First-principles data

compound & space group & method & heat of formation [eV atom⁻¹] \\
\hline
CsBi5Fe6O17 & C2 & r2SCAN+rVV10 & -1.44 \\